r2SCAN shifted to the HSE06 gap run on La2SnO5 (space group Pbam) finished: onset of direct absorption at 1 per μm = 3.90 eV, calculated onset above band gap = 0.13 eV, onset of direct absorption at 10 per μm = 5.41 eV, direct absorption at 589 nm = 0.00 per μm, efficiency of an ideal solar cell 0.5 μm thick by direct absorption = 0.1 %
r2SCAN run on orthorhombic NbCrSi (space group #62) (remark: With all its spins parallel, the crystal lies 168 meV per spin above this order in r2SCAN, which is far less than in the model. So its spins don't follow the model, and none of these values can be relied on) finished: mean spins with what they induce (Cr) = 2.28 μB
r2SCAN+U run on AcNiRuO6 (space group P312) finished: bulk over shear modulus = 2.87, longitudinal sound speed = 5.68 km/s, transverse sound speed = 2.77 km/s, mean sound speed = 3.11 km/s, Debye temperature = 392 K, minimum lattice thermal conductivity = 1.1 W/(m K)
r2SCAN+rVV10 run on monoclinic C₇H₈ClN₃O₄ (space group #9) finished: elastic constant (C46) = 1.6 GPa
r2SCAN run on tetragonal SrY₂Ge₂ (space group #127) finished: field gradient Vzz (Ge) = 11.1 ×10²¹ V/m², field gradient's asymmetry (Ge) = 0.32, quadrupole coupling size (Ge) = 52.7 MHz, highest NQR line (Ge) = 8.72 MHz
r2SCAN run on monoclinic Ag₃RuF₆ (space group #14) finished: mean spins with what they induce (Ru) = 1 μB
r2SCAN run on monoclinic Pd₈Zn₂In (space group #12) finished: unscreened plasma energy of free electrons = 4.50 eV, least unscreened plasma energy over polarisations = 3.58 eV, plasmonic quality −ε1/ε2 at 633 nm = 0.44, sunlight absorbed by an opaque piece = 36 %, daylight through a 10 nm film = 26 %, width of hyperbolic range = 0.00 eV
r2SCAN run on orthorhombic YNi₄Rh (space group #65) finished: mean Bader charge (Y) = 1.77 e, mean Bader charge (Ni) = -0.26 e, mean Bader charge (Rh) = -0.75 e
r2SCAN run on monoclinic V₃CrAl (space group #12) finished: mean Bader charge (V) = 0.18 e, mean Bader charge (Cr) = -0.42 e, mean Bader charge (Al) = -0.11 e
r2SCAN run on Ca8Ag2In (space group Cm) finished: shear modulus = 11.4 GPa, Young's modulus = 29.8 GPa, Poisson ratio = 0.31, density = 2.99 g/cm³, hydrostatic bulk modulus = 25.1 GPa, universal anisotropy index = 0.61
r2SCAN run on orthorhombic Y₆PdAg₅ (space group #65) finished: formation energy = -0.41 eV/atom
r2SCAN run on hexagonal Y₂CuAuO₄ (space group #187) finished: field gradient Vzz (Y) = 12.5 ×10²¹ V/m², field gradient's asymmetry (Y) = 0.00, field gradient Vzz (Cu) = -9.07 ×10²¹ V/m², field gradient's asymmetry (Cu) = 0.00, quadrupole coupling size (Cu) = 48.2 MHz, highest NQR line (Cu) = 24.1 MHz
r2SCAN run on hexagonal NbCrIr₆ (space group #187) finished: mean spins with what they induce (Cr) = 1.3 μB
r2SCAN+rVV10 run on Ba4LaS5 (space group I4/m) finished: interband ε2 (0.5 eV) = 1.8, interband ε2 (0.75 eV) = 0.61, interband ε2 (1 eV) = 0.26, interband ε2 (1.25 eV) = 0.36, interband ε2 (1.5 eV) = 0.88, interband ε2 (2 eV) = 0.12
r2SCAN run on CoNi2Ir8 (space group C2/m) finished: states at the Fermi level per eV per atom of its element (Co 3d) = 0.97, states at the Fermi level per eV per atom of its element (Ni 3d) = 1.07, states at the Fermi level per eV per atom of its element (Ir 5d) = 0.83
r2SCAN + spin-orbit coupling run on Tl3PaTe4 (space group Cmmm) finished: r2SCAN gap with the coupling = 0.00 eV
r2SCAN+rVV10 run on CsRbGeS3 (space group C2/m) finished: electron mass (at 16° from [101]) = 0.97 m_e, electron mass (along b) = 1.3 m_e, electron mass (at 6° from [10−1]) = 3.4 m_e
r2SCAN+rVV10 run on trigonal CrTeS (space group #156) finished: log moment slope with log volume = 0.24, hydrostatic bulk modulus = 33.6 GPa
r2SCAN run on WNi5Pt6 (space group Immm) finished: electrons per atom (filled shells, W 5d) = 4.8, band centre from the Fermi level (filled shells, W 5d) = -4.01 eV, electrons per atom (filled shells, Ni 3d) = 8.8, band centre from the Fermi level (filled shells, Ni 3d) = -1.92 eV, electrons per atom (filled shells, Pt 5d) = 8.9, band centre from the Fermi level (filled shells, Pt 5d) = -4.02 eV
r2SCAN run on Sr5Nb5O17 (space group Pnnm) finished: interband ε2 (3 eV) = 0.01, interband ε2 (5 eV) = 4.9
r2SCAN+rVV10 run on Sr2VS4 (space group Pnn2) finished: bulk modulus = 40 GPa
r2SCAN run on orthorhombic Ca₂PtGe (space group #38) finished: mean Bader charge (Ca) = 1.38 e, mean Bader charge (Pt) = -1.77 e, mean Bader charge (Ge) = -0.99 e
r2SCAN run on Ca3Pd2Ge7 (space group Cmmm) finished: states at the Fermi level per eV per atom of its element (Ca 3d) = 0.29, states at the Fermi level per eV per atom of its element (Pd 4d) = 0.23, states at the Fermi level per eV per atom of its element (Ge 4s) = 0.086, states at the Fermi level per eV per atom of its element (Ge 4p) = 0.43
r2SCAN run on Eu2Si2O7 (space group P21/c) finished: volume = 12.1 Å³/atom